Computed values

formula  space group  theory  result
AuMgPdY  F4̄3m  r²SCAN  elastic constant C11 125 GPa; elastic constant C12 77.8 GPa; elastic constant C44 12.5 GPa
Cd₂Cl₉Cs₃Sr  P3̄m1  r2SCAN+rVV10  volume per atom 30.6 Å3/atom
O₆Sr₂WY  C2/m  r2SCAN+U  average electron effective mass 1.00 m₀
CdMgTe₂  Pm  r2SCAN+rVV10 shifted to the HSE06 gap  static refractive index n(0) 2.47; electronic contribution to the dielectric constant 6.12; real refractive index (589 nm) 2.76; long-wavelength Δn 0.043; optical birefringence at 589 nm 0.108; energy at which direct absorption first reaches 1 per micrometre 2.21 eV
H₇K₂Mo  C2/c  r²SCAN  average electron effective mass 1.60 m₀
BaNi₃Si₂  C2/m  r²SCAN  Ba 5d projected DOS at the Fermi level (states/eV per Ba atom) 0.56; Ni 3d projected DOS at the Fermi level (states/eV per Ni atom) 0.57; Si 3p projected DOS at the Fermi level (states/eV per Si atom) 0.49
AgIr₂Y₃  P4/mmm  r²SCAN  DOS at EF 0.52 per eV per atom
C₁₁H₁₁N₃O₄  P1̄  r2SCAN+rVV10  bulk modulus B0 18 GPa
Br₆In₃NaTl₂  C2/m  r2SCAN+rVV10  electron density-of-states effective mass 0.61 m₀; effective density of states in the conduction band at 300 K 1.2e+19 cm^-3; energy separation to the next conduction band 0.97 eV; effective mass of a hole (m*h) 0.97 m₀; m*_DOS,h 2.2 m₀; Nv at 300 K 7.9e+19 cm^-3
Ir₂Nb₃V₃  Pmm2  r²SCAN  C_abs/V of a small sphere in water (400–700 nm) 9.9 μm²/μm³; C_abs/V of a small sphere in water (700–1350 nm) 2.8 μm²/μm³
CuLiPa₂Se₆  P1  r2SCAN+rVV10  average QTAIM atomic volume of Li 3.9 Å3; average QTAIM atomic volume of Cu 15.4 Å3; average QTAIM atomic volume of Pa 20.0 Å3; average QTAIM atomic volume of Se 33.5 Å3
ZnSb2O(PO4)2  P212121  r²SCAN  Zn 3d electron count per atom (filled states) 10; zinc 3d band centre (filled states only, valence band top at zero) -4.12 eV; Sb 5s electron count per atom (filled states) 1.6; antimony 5s band centre (filled states only, valence band top at zero) -5.74 eV; Sb 5p electron count per atom (filled states) 1.4; antimony 5p band centre (filled states only, valence band top at zero) -3.67 eV
Mg6AgGa3  P21/m  r²SCAN  Ag 4d projected DOS at the Fermi level (states/eV per Ag atom) 0.034; Ga 4s projected DOS at the Fermi level (states/eV per Ga atom) 0.10; Ga 4p projected DOS at the Fermi level (states/eV per Ga atom) 0.44
Cl₈K₃Pb₂  P1̄  r2SCAN+rVV10  elastic constant C45 0.6 GPa; elastic constant C46 -0.2 GPa; elastic constant C56 -1.7 GPa
Br₂FrH  C2/c  HSE06  calculated energy gap 5.50 eV
BaF₈PbZn₂  I4̄  r²SCAN  Zn–F nearest-neighbor distance 1.92 Å; Pb–F nearest-neighbor distance 2.54 Å; Ba–F nearest-neighbor distance 2.63 Å
Ni4BP  C2/c  r²SCAN  Ni–B nearest-neighbor distance 2.08 Å; Ni–P nearest-neighbor distance 2.23 Å
K₂PuS₄U  P2/m  r2SCAN+rVV10  volume per atom 26.8 Å3/atom
Ba2GaSn2  C2/m  r²SCAN  average QTAIM atomic volume of Ba 31.1 Å3; average QTAIM atomic volume of Ga 26.1 Å3; average QTAIM atomic volume of Sn 40.7 Å3
H₃LiS₂  C2/m  r2SCAN+rVV10  distance to the convex hull 35 meV atom⁻¹; cohesion energy 2.95 eV/atom; calculated density 1.26 g/cm3
BiGaNSc₄  Cmcm  r²SCAN  Fermi-level DOS including spin-orbit effects 0.56 per eV per atom
Ba₃Bi₃Ga  Cmce  r2SCAN+rVV10  Ga–Bi nearest-neighbor distance 2.81 Å; Ba–Ga nearest-neighbor distance 3.38 Å
Cs3LiV2Cl9  C2/m  r2SCAN+U+rVV10  V–Cl nearest-neighbor distance 2.39 Å; Li–Cl nearest-neighbor distance 2.60 Å; Cs–Cl nearest-neighbor distance 3.52 Å
Ca2(SO4)2·H2O  C2  r²SCAN  H 1s electron count per atom (filled states) 0.3; hydrogen 1s band centre (filled states only, valence band top at zero) -6.23 eV; S 3p electron count per atom (filled states) 1.2; sulfur 3p band centre (filled states only, valence band top at zero) -5.93 eV; O 2p electron count per atom (filled states) 5.0; oxygen 2p band centre (filled states only, valence band top at zero) -2.68 eV
BaCa₄Mg₅  P4/mmm  r²SCAN  width of the hyperbolic frequency range 0.00 eV; average interband ε₂ between 800 and 2500 nm 17
Cl₄IrK  C2/c  r2SCAN + spin-orbit coupling  SOC-induced valence-band spin splitting 0.00 meV; valence-band spin-splitting coefficient α 0.00 eV Å; SOC-induced conduction-band spin splitting 0.00 meV; spin-splitting parameter α of the conduction band 0.00 eV Å
Al₇Ga  Fm3̄m  r²SCAN  volume per atom 16.0 Å3/atom
Ba₂Li₂S₅Th  C2/m  r2SCAN+rVV10  Li–S nearest-neighbor distance 2.30 Å; Th–S nearest-neighbor distance 2.74 Å; Ba–S nearest-neighbor distance 3.10 Å
Ga₃GePd₄Sr₂  P4̄m2  r²SCAN  average QTAIM atomic volume of Sr 18.3 Å3; average QTAIM atomic volume of Pd 22.9 Å3; average QTAIM atomic volume of Ga 17.0 Å3; average QTAIM atomic volume of Ge 19.6 Å3
PdS₄Sn  C2/m  r2SCAN+rVV10  elastic constant C11 40.5 GPa; elastic constant C12 20.2 GPa; elastic constant C13 19.6 GPa; elastic constant C22 153 GPa; elastic constant C23 40.3 GPa; elastic constant C33 147 GPa
Cs3Mn2Br2Cl5  I4/mmm  r2SCAN+U+rVV10  magnetic moment per atom 0.00 μB/atom
AsFe₂LaN  Cmcm  r²SCAN  average QTAIM atomic volume of La 19.2 Å3; average QTAIM atomic volume of Fe 12.2 Å3; average QTAIM atomic volume of As 20.4 Å3; average QTAIM atomic volume of N 13.4 Å3